DFT results

the reaction Si2H6* → SiH3SiH2* + H* on Si-terminated Mo3Si(110) precovered with 8.9 Si per nm², 1.35 nm² cell / rev-vdW-DF2 (remark: this method missed its lab check on clean surfaces' barriers) / barrier height from the adsorbed reactant to the transition state 0.51 eV / reverse reaction barrier with respect to separately adsorbed products 1.42 eV / apparent activation energy relative to the gas-phase reactant 0.05 eV
N-for-O substitution near the SiO2/Si3N4 interface, 0.3 Å into the amorphous Si3N4 from interface 2, at a site bonded to 2 Si, Fermi level at the VBM of amorphous Si3N4, against N2 molecules and O2 molecules / HISS (remark: one site in one model; not checked against measurements) / formation energy (q = +1) 4.41 eV / formation energy (q = 0) 5.14 eV / formation energy (q = -1) 7.15 eV
amorphous In-Zn-O with In:Zn = 1:2, H atom (of a hydroxyl; nearest O at 0.986 and 1.74 Å; its O has Zn at 1.99 Å (which has 4 O), Zn at 2.03 Å (4 O), Zn at 2.12 Å (6 O)) at interstitial H (charge +1; as a hydroxyl; nearest metals Zn at 2.3 Å, Zn at 2.4 Å, In at 2.5 Å, Zn at 2.5 Å and Zn at 2.6 Å) / r²SCAN (remark: such values missed their lab check, which had only other elements; a learned potential made the glass) / electric quadrupole coupling constant C_Q of the ²H nucleus 0.223 MHz / electric-field-gradient (EFG) asymmetry η 0.05
Si-doped layered hexagonal AlN with charge-compensating cation vacancies (Si on 6.25%, vacancies on 2.08% of cation sites), layers held flat, film constrained in plane to the (0001) net of the wurtzite phase, equibiaxial strain +1%, alloy modeled by one Al44Si3N48 SQS / LDA (remark: not checked against measurements) / lattice constant a 3.111 Å / c-axis lattice constant 4.313 Å
Si4O5N2 on (001) silicon, O atom (bonded to 2 Si at 1.64 to 1.70 Å with an angle of 152°; 2.5 Å from the defect's centre; 2.7 Å into the amorphous Si4O5N2 from the interface) at an O vacancy with added F (charge +1; 0.3 Å into the amorphous Si4O5N2 from the interface) in a stack / PBEsol ΔSCF on HSE06 geometries (remark: atoms' shifts narrowly missed their lab check; one small model of the interface) / O 1s chemical shift from the average binding energy in the bulk-like region of the amorphous Si4O5N2 in the absence of the defect 0.96 eV / initial-state O 1s CLS vs. the mean line of the defect-free a-Si4O5N2 interior 1.28 eV / total minus initial-state O 1s BE shift, both measured from the mean line inside the amorphous Si4O5N2 with the defect absent -0.32 eV
rearranged a-Si3N4 slab with NH2 and NH species, one impact of a neutral 50 eV Ar atom, at 55° polar incidence onto a 0 K slab, trajectory passing 1.34 Å from H 2.4 Å below the top and 1.36 Å from N 3.0 Å below the top, evaluated at the projectile's force maximum / r2SCAN+rVV10 on r2SCAN geometries (remark: not checked against measurements; one trajectory, not a mean; a learned potential made the glass) / potential energy relative to the slab at rest and the projectile at infinity 22.11 eV
gas-phase proton-transfer reaction SiH2Cl2 + CH3CH2OH → SiHCl2OCH2CH3 + H2 / r2SCAN-D4//ωB97X-D3(BJ) (remark: the same calculation in ωB97M-V missed its lab check on activation energies) / H(TS) − H(separated reactants) at 298 K on the singlet (S = 0) surface 89.8 kJ/mol
an intermediate of the gas-phase ligand exchange Ti(CH3)Cl3 + Zn(C2H5)2 → Ti(C2H5)Cl3 + Zn(C2H5)(CH3), singlet, whose only reacting bonds are the old Ti-C and the new Ti-C, off the path / r2SCAN-D4//ωB97X-D3(BJ) (remark: not checked against measurements) / H_rel (298 K, separated reactants as zero) -38.4 kJ/mol
hydrogen-passivated Ge(100)-2×1 surface with one hydrogen atom on each dimer atom, etch step (*Ge)2(*GeH)Ge• + C2F6(g) → (*Ge)2(*GeH)GeF + CF3(CF2)(g) (the dangling bond taking F from C2F6), in-plane cell area of 1.28 nm² / r2SCAN+rVV10 / Ge-F distance at the transition state (a bond that the reaction forms) 2.10 Å / scissile F–C bond length in the transition structure 1.75 Å / lower limit for the imaginary reaction-coordinate frequency of the activated complex 604 cm^-1
wet-etch cleavage of the Si-C bond of Si(OH)3-CH2F by F⁻ in water (cluster stand-in for an as-deposited or plasma-exposed low-k film), microsolvated by 3 extra waters, 1 mol/L etchant, associative route / ωB97M-V/C-PCM//B3LYP-D4 (remark: this method missed its lab check) / reactant-complex free energy at 25 °C, referenced to the free reactants 1.0 kJ/mol / ΔG‡(TS1) vs. separated reactants (Si–F formation, 25 °C) 31.0 kJ/mol / Gibbs free energy change for forming the intermediate adduct from the separated reactants at 25 °C 13.7 kJ/mol / ΔG of TS2 vs. separated reactants (Si–C cleavage + H transfer, 25 °C) 118.9 kJ/mol / Gibbs free energy of the product complex relative to the separated reactants at 25 °C -80.2 kJ/mol
4H-SiC(1-100)/SiO2 interface structure, Si atom (bonded to 4 O at 1.57 to 1.71 Å; 3.2 Å from the defect's centre; 2.0 Å into the amorphous SiO2 from the interface) at a Si dangling bond (backed by three C) (charge +1; 0.6 Å into the 4H-SiC from the interface) in a stack / PBEsol ΔSCF on HSE06 geometries (remark: atoms' shifts narrowly missed their lab check; one small model of the interface; the frozen core made Si's shifts 12% too large in test molecules) / Si 2p CLS vs. the same atom with the defect absent 1.18 eV / initial-state contribution to the Si 2p core-level shift relative to the same atom without the defect 1.22 eV / screening part of the defect-induced Si 2p core-level shift (same atom, with vs. without the defect) -0.04 eV
regular Al-O bond in the interfacial region of orthorhombic HfO2(100) on amorphous Al2O3, 1.1 Å into the amorphous Al2O3 from interface 1, total charge 0, reaction: Al-O + H2 → Al-H + H-O / RPBE (remark: one path at one site in one model; may include a change elsewhere in the stack; not checked against measurements) / activation barrier in the forward direction 0.54 eV / reverse activation energy 0.41 eV / ΔE_rxn 0.12 eV